{"formula": "InGaZnO4 in a low-density amorphous state at 4.75 g/cm³", "case": "O atom (bonded to 2 In and 1 Zn; 3.36 Å from the defect) at an O vacancy holding one H (charge +1; as H on metal; the missing O was bonded to 2 In and 1 Ga; nearest metals Ga at 1.7 Å, In at 2.1 Å, Zn at 3.3 Å, In at 3.4 Å and In at 3.6 Å)", "xc": "DFT (r2SCAN)", "remark": "not checked against measurements; a learned potential made the glass; includes a lasting rearrangement of the glass; without the cell's charged background, about 0.2 eV higher per unit of positive charge; with the core hole its sign may differ", "initial-state O 1s binding-energy shift (relative to its element's mean in the defect-free film) [eV]": -0.23, "initial-state O 1s binding-energy shift (relative to the same atom without the defect) [eV]": 0.06}
{"formula": "α-cristobalite SiO2(101) with 4.9 single silanols per nm²", "case": "reaction O-AlEt2* + H → O-AlEt(CH2CH2)* + H2 (hydrogen abstraction by a radical; following O-H* + AlEt3 → O-AlEt2* + C2H6; the grafted Al is bonded to one O and one OH of the surface), 1.63 nm² cell", "xc": "HSE06-D3(BJ)//r2SCAN+rVV10", "calculated gap of the thin slab with its surface states (before the step) [eV]": 5.11, "highest occupied level of the slab (before the step, relative to vacuum) [eV]": -6.53, "lowest unoccupied level of the slab (before the step, relative to vacuum) [eV]": -1.42, "calculated gap of the thin slab with its surface states (at the transition state) [eV]": 3.00, "calculated gap of the thin slab with its surface states (after the step, with any gaseous product gone) [eV]": 3.17, "highest occupied level of the slab (after the step, with any gaseous product gone, relative to vacuum) [eV]": -4.66}
{"formula": "polar orthorhombic (Pca21) Hf0.5Zr0.5O2 with Tm on 18.8% of the cation sites and compensating vacancies on 4.69% of the O sites", "case": "stress-free, one quasi-random Hf13Zr13Tm6O61 cell", "xc": "DFT (r2SCAN)", "remark": "not checked against measurements; the polar phase is strongly distorted", "lattice constant a [Å]": 5.259, "lattice constant b [Å]": 5.100, "lattice constant c [Å]": 5.143}
{"formula": "Si substituting for Al at the coincidence interface of Al3Sc(111) with N-terminated TiN(111)", "case": "solute on the most compressed Al site, one per 0.87 nm², 1:4 cell match, 0° rotation, TiN strain -3.4% and -3.4%", "xc": "DFT (r2SCAN)", "remark": "not checked against measurements; an idealized interface, with no sites tried inside the TiN", "segregation energy from a substitutional site in bulk Al3Sc (negative if bound) [eV]": 0.92}
{"formula": "SiH3OC(CH3)(CHC(CH3)(O))* → acac* + SiH3* on Rh(211)", "case": "acac: acetylacetonate", "xc": "optB88-vdW//rev-vdW-DF2", "remark": "not checked against measurements; a lower, chelated state may have been missed; a bond is so stretched that an adsorbate may be little more than its pieces", "reaction energy (each species adsorbed separately) [eV]": -1.44}
{"formula": "amorphous In-Zn mixed oxide with a molar In-to-Zn ratio of 1:2", "case": "O atom (bonded to 1 In and 3 Zn at 1.97 to 2.12 Å), defect-free quenched configuration #1", "xc": "LAK on r2SCAN geometries", "remark": "such values missed their lab check; a learned potential made the glass", "quadrupole coupling C_Q of ¹⁷O [MHz]": -1.61}
{"formula": "D022 titanium trialuminide", "sg": "#139", "xc": "optB88-vdW//rev-vdW-DF2 in VASP", "formation energy [eV per atom]": -0.40, "expt.": "formation enthalpy = -142.3 kJ/mol (γ)"}
{"formula": "bare monoclinic HfO2(-111)", "case": "reaction Hf(NMe2)3* → Hf(NMe2)2* + NMe2* (further dissociation; following Hf(NMe2)4 → Hf(NMe2)3* + NMe2*; the grafted Hf is bonded to three O of the surface), 1.31 nm² cell", "xc": "r2SCAN+rVV10", "Hf-N distance at the transition state (a bond that the reaction breaks) [Å]": 2.51, "lower bound on the transition state's imaginary frequency [cm-1]": 30}
{"formula": "isolated neutral F–Ar diatomic system", "case": "lowest state found, E(AB) − E(A) − E(B)", "xc": "scalar-relativistic Hartree-Fock", "remark": "not checked against measurements", "interaction energy (0.35 Å apart) [eV]": 1066.5, "interaction energy (0.4 Å apart) [eV]": 780.6, "interaction energy (0.45 Å apart) [eV]": 591.2, "interaction energy (0.5 Å apart) [eV]": 453.3, "interaction energy (0.6 Å apart) [eV]": 256.3, "interaction energy (0.7 Å apart) [eV]": 144.3}
{"formula": "non-crystalline In–Ga–Zn oxide with [In]:[Ga]:[Zn] = 4:2:3", "case": "In atom (neighbours O at 2.02, 2.06, 2.07 and 2.19 Å; nearest metal In at 3.14 Å; 4.83 Å from the defect) at an O vacancy (charge +1; the missing O was bonded to 1 In, 1 Ga and 1 Zn; nearest metals In at 1.5 Å, Zn at 2.1 Å, Zn at 2.8 Å, Ga at 3.2 Å and Ga at 3.4 Å)", "xc": "DFT (r2SCAN)", "remark": "not checked against measurements; a learned potential made the glass; this method's Ga and In couplings were 30 to 70% too small in two measured radicals; the isotropic part lacks core polarization; this form is never the stable one in HSE06", "isotropic ¹¹⁵In hyperfine coupling [MHz]": 131, "principal ¹¹⁵In hyperfine value (smallest in size) [MHz]": 127, "principal ¹¹⁵In hyperfine value (middle in size) [MHz]": 128, "principal ¹¹⁵In hyperfine value (largest in size) [MHz]": 139}
{"formula": "an isolated pair of neutral As and Sn atoms", "case": "lowest electronic state found, classical scattering by the repulsive part of the potential, by centre-of-mass energy", "xc": "scalar-relativistic PBE0", "remark": "not checked against measurements", "momentum-transfer cross section (at 100 eV) [Å²]": 4.64, "momentum-transfer cross section (at 300 eV) [Å²]": 2.98, "momentum-transfer cross section (at 1000 eV) [Å²]": 1.68, "momentum-transfer cross section (at 3000 eV) [Å²]": 0.874}
{"formula": "perovskite-type SrTiO3 co-doped on the Ti sublattice with 1 Al and 1 Ta per 8 formula units", "case": "configuration: lowest-energy found, stress: none, space group: Pm", "xc": "r2SCAN+rVV10", "remark": "not checked against measurements", "share of O in the valence band edge": 0.97, "share of Ti in the conduction band edge": 0.94}
{"formula": "reaction Ru(Me-amd)2* → Ru(CH3NC(CH3)NCH2)(Me-amd)* + H* on Ru(0001)", "case": "Me-amd: N,N'-dimethylacetamidinate", "xc": "harmonic transition-state theory on RPBE//rev-vdW-DF2", "log10 of the forward rate constant in s⁻¹ (200 °C)": 8.3, "log10 of the forward rate constant in s⁻¹ (300 °C)": 9.1, "log10 of the forward rate constant in s⁻¹ (400 °C)": 9.7, "log10 of the backward rate constant in s⁻¹ (300 °C, per site at unit coverages)": 5.6}
{"formula": "adsorbed CH3CH2CH2CH2 on the Si termination of C49-TiSi2(021) (indexed with a < c < b)", "xc": "rev-vdW-DF2", "remark": "this method missed its lab check", "formation energy (against CH4(g) and H2(g)) [eV]": 1.51}
{"formula": "free-standing (001) slab of tetragonal (P42/nmc) Hf0.5Zr0.5O2 with 2 cation layers", "case": "indexed on a 3.6 × 3.6 × 5.2 Å cell, Hf and Zr in alternate planes, in-plane lattice relaxed, with areas as cut, bare, held to its symmetry", "xc": "one-shot HSE06 on r2SCAN+rVV10 orbitals and geometries", "remark": "not checked against measurements; keeps its phase only while its symmetry is held", "surface energy (mean of both faces) [J/m²]": 0.59, "energy relative to the bulk monoclinic (P21/c) phase [meV per cation]": 594.0}
{"formula": "dissociative (e,2e) reaction of gas-phase AlCl(NH3) leading to neutral Al(NH3) and the Cl⁺ ion", "xc": "ωB97M-V//ωB97X-D3(BJ)", "remark": "not checked against measurements; a structure keeps a stray imaginary mode", "thermochemical threshold energy at 0 K [eV]": 18.25}